DFT results

Task: estimate the r²SCAN result for lutetium-doped wurtzite GaN (8.33% of cation sites) ((0001) film, equibiaxial strain -1%, one SQS realization, cell contents Ga₄₄Lu₄N₄₈) (remark: the same calculation in r2SCAN+rVV10 missed its lab check).
Answer: ion-clamped dielectric constant perpendicular to c 5.45 and electronic contribution-only relative permittivity ε_∞,33, 3 ∥ c 5.67

Q: What does LAK on r2SCAN geometries give for an In atom (bonded to 6 O; 3.71 Å from the defect) at an O vacancy holding one H (charge +1; as H on metal; the missing O was bonded to 1 In and 2 Zn; nearest metals Zn at 1.5 Å, Zn at 1.6 Å, In at 2.5 Å, Ga at 2.9 Å and Zn at 3.4 Å) in low-density non-crystalline InGaZnO₄ (mass density 5.53 g/cm³) (remark: such values missed their lab check, which had only other elements; a learned potential made the glass; the sign means little, as η is near 1)?
A: The ¹¹⁵In NQCC (C_Q) is 151 MHz.